First-principles data

tetragonal BaZnVO4 (I4mm, No. 107) (at 2.5 GPa) was studied in LDA, where its volume equals 13 Å³ per atom. tetragonal Hf2Ti3N5 (I4/mmm, No. 139) ([100] axis strained uniaxially by +1.5%) was studied in PBEsol, where its density of states within about 0.2 eV of the Fermi level equals 0.375 states/eV per atom, its energy relative to the unstrained cell equals 3.010 meV/atom and its uniaxial stress, positive in tension equals 6.341 GPa.